(111) BaF$_{2}$, top Ba atom (originally bonded to 7 F) carrying 1 Me2amd (the surface has 1 F fewer; Me2amd = N,N'-dimethylacetamidinate), 1.48 nm² surface cell by r²SCAN+rVV10 -> Bader charge of the Ba atom 1.69 e, overall QTAIM (Bader) charge of the ligands -0.82 e, distance the Ba atom is displaced outwards 0.09 angstrom, shortest Ba–surface bond length 2.65 angstrom, number of unbroken bonds between the Ba atom and the surface 6
tetragonal PbTiO3 (space group P4mm), Ba on Ti's site by r2SCAN -> barium Bader net charge at a total defect charge of 0 1.53 e, barium Bader net charge at a total defect charge of -2 1.49 e